Computed values

Calculations on a V3Mo(0 1 0) slab (space group #63) (film thickness 12.6 Å) with HSE yield a density of states within about 0.2 eV of the Fermi level of 0.979 states/eV per atom.

Calculations on CdSb2 (space group #164) with HSE yield a density of states within about 0.2 eV of the Fermi level of 0.345 states/eV per atom.